DFT results

Formula & System & Functional & Remark & net Bader charge of the tungsten atom under attack [e] & Bader charge on the leaving O atom [e] & QTAIM charge of the molecule's S atom [e] & net Bader charge on the transferring H [e] \\
\hline
amorphous WO3 & reaction W-O + H2S → W-SH + H-O of one molecule with one W-O bond, at one 1.7 Å bond picked for a low product, with the attacked W bonded to 4 O, and the leaving O to 1 W, in the product & r²SCAN+rVV10 & a learned potential made the glass; its cells are open ones, with large voids; the attacked bond doesn't fully break & 2.82 & -1.05 & -0.25 & 0.70 \\